First-principles data

Ge₂Mn₂NbSc (space group Pmn2₁)
functional: DFT-PBE
maximum local moment m_max: 2.66 Bohr magnetons
saturation magnetization: 0.00 T
Fermi-level spin polarization magnitude: 0.0 %
energy of the lowest non-ferromagnetic order relative to the ferromagnetic state: -44 meV per magnetic atom

MnO₆Ra₂Re (space group P3̄m1)
functional: DFT (r2SCAN)
maximum local moment m_max: 2.09 Bohr magnetons
saturation magnetization: 0.00 T

Na₃FeO₄ (sodium ferrate(V)) (space group Pmn2₁)
functional: DFT (r2SCAN)
maximum local moment m_max: 2.10 Bohr magnetons
saturation magnetization: 0.00 T
energy of the lowest non-ferromagnetic order relative to the ferromagnetic state: -11 meV per magnetic atom

Co₂Fe₃Th (space group P6/mmm)
functional: DFT (r2SCAN)
maximum local moment m_max: 2.79 Bohr magnetons
saturation magnetization: 1.31 T
Fermi-level spin polarization magnitude: 60 %
energy of the lowest non-ferromagnetic order relative to the ferromagnetic state: 113 meV per magnetic atom

AlMnOs (space group P1̄)
functional: DFT (r2SCAN)
maximum local moment m_max: 3.36 Bohr magnetons
saturation magnetization: 0.00 T
Fermi-level spin polarization magnitude: 0.0 %
energy of the lowest non-ferromagnetic order relative to the ferromagnetic state: -189.7 meV per magnetic atom

Pt₇Rb₂Yb₂ (space group R3̄m)
functional: DFT (r2SCAN)
maximum local moment m_max: 0.33 Bohr magnetons
saturation magnetization: 0.03 T
Fermi-level spin polarization magnitude: 62 %
energy of the lowest non-ferromagnetic order relative to the ferromagnetic state: 0.0 meV per magnetic atom

MgO₅V₄ (space group I4/m)
functional: DFT (r2SCAN)
maximum local moment m_max: 2.09 Bohr magnetons
saturation magnetization: 0.00 T
energy of the lowest non-ferromagnetic order relative to the ferromagnetic state: -390 meV per magnetic atom

Ca₄FeO₅ (space group R3̄m)
functional: r²SCAN+rVV10
remark: the magnetic order is undecided
maximum local moment m_max: 3.52 Bohr magnetons
saturation magnetization: 0.37 T
energy of the lowest non-ferromagnetic order relative to the ferromagnetic state: 0.0 meV per magnetic atom

MnSbS2Cl (space group Pnma)
functional: DFT-PBE
maximum local moment m_max: 4.17 Bohr magnetons
saturation magnetization: 0.00 T
energy of the lowest non-ferromagnetic order relative to the ferromagnetic state: -57 meV per magnetic atom

CoFO₃V (space group Pc)
functional: r²SCAN+U
maximum local moment m_max: 2.58 Bohr magnetons
saturation magnetization: 0.00 T
energy of the lowest non-ferromagnetic order relative to the ferromagnetic state: -2 meV per magnetic atom

Al₄Ba₃ (space group Immm)
functional: DFT (r2SCAN)
maximum local moment m_max: 0.05 Bohr magnetons
saturation magnetization: 0.03 T
Fermi-level spin polarization magnitude: 3 %
energy of the lowest non-ferromagnetic order relative to the ferromagnetic state: 3 meV per magnetic atom

CsO₅V₂ (space group P4/n)
functional: r²SCAN+U
maximum local moment m_max: 0.65 Bohr magnetons
saturation magnetization: 0.00 T
energy of the lowest non-ferromagnetic order relative to the ferromagnetic state: -6 meV per magnetic atom

CeAl₂ (cerium dialuminide) (space group P6/mmm)
functional: DFT (r2SCAN)
maximum local moment m_max: 0.87 Bohr magnetons
saturation magnetization: 0.00 T
Fermi-level spin polarization magnitude: 0.0 %
energy of the lowest non-ferromagnetic order relative to the ferromagnetic state: -5 meV per magnetic atom
expt.: CeAl2 (Fd-3m): ordered moment = 0.53 μB (for Ce)

MnFeF6 (space group C2)
functional: r²SCAN+U
maximum local moment m_max: 4.04 Bohr magnetons
saturation magnetization: 0.00 T
energy of the lowest non-ferromagnetic order relative to the ferromagnetic state: -62.5 meV per magnetic atom

CoOF (cobalt oxyfluoride) (space group Cm)
functional: r²SCAN+U+rVV10
maximum local moment m_max: 2.82 Bohr magnetons
saturation magnetization: 0.00 T
energy of the lowest non-ferromagnetic order relative to the ferromagnetic state: -158 meV per magnetic atom

CuNiF5 (space group C2)
functional: r²SCAN+U
maximum local moment m_max: 1.80 Bohr magnetons
saturation magnetization: 0.61 T